a-InGaZnO4 obtained at a quenching rate of 3 K ps⁻¹, O atom (bonded to 2 Ga and 1 Zn; 2.33 Å from the defect) at an O vacancy with one H 4.4 Å away (charge +1; as H on metal; the missing O was bonded to 2 Ga and 1 Zn; the metals nearest to the vacant site are Ga at 1.8 Å, Ga at 2.0 Å, Zn at 2.7 Å, Zn at 2.9 Å and Zn at 3.2 Å); r2SCAN meta-GGA (remark: not checked against measurements; a learned potential made the glass; without the cell's charged background, about 0.2 eV higher per unit of positive charge; with the core hole its sign may differ); initial-state O 1s binding-energy shift (relative to its element's mean in the defect-free film): 0.41 eV; initial-state O 1s binding-energy shift (relative to the same atom without the defect): -0.03 eV
amorphous gallium-zinc oxide (2:1 Ga:Zn), Ga atom (bonded to 5 O; 3.56 Å from the defect) at an O vacancy (charge +2; the missing O was bonded to 2 Ga and 2 Zn; nearest metals Ga at 2.1 Å, Zn at 2.2 Å, Ga at 2.4 Å, Ga at 3.5 Å and Zn at 3.5 Å); r2SCAN meta-GGA (remark: not checked against measurements; a learned potential made the glass; includes a lasting rearrangement of the glass; without the cell's charged background, about 0.2 eV higher per unit of positive charge; with the core hole its sign may differ); initial-state Ga 1s binding-energy shift (relative to its element's mean in the defect-free film): 0.00 eV; initial-state Ga 1s binding-energy shift (relative to the same atom without the defect): 0.45 eV
reaction Rh(C2H4)2(acac)* → Rh(CH3C(O)CHC(CH2)O)(C2H4)2* + H* on Rh(211) precovered with 5.6 Al per nm², 1.78 nm² cell, acac: acetylacetonate; RPBE//rev-vdW-DF2; energy of the transition state relative to the gas-phase reactant: 0.56 eV
the gas-phase abstraction Ni(acac)2 + NH2 → Ni(CH3C(O)CHC(CH2)O)(acac) + NH3, acac: acetylacetonate; ωB97X-D3(BJ) (remark: a ground state's spin is unsure); C-H distance (reacting bond in the first reactant): 1.10 Å; C-H Mayer bond order (reacting bond in the first reactant): 0.96; Hirshfeld charge on the Ni in the first reactant: 0.42 e; Hirshfeld charge on the C at the reaction site in the first reactant: -0.12 e